Within LDA, Ga2Al2N3P (space group P3m1) is found to have a density of states within about 0.2 eV of the Fermi energy of 0.048 states/eV per atom.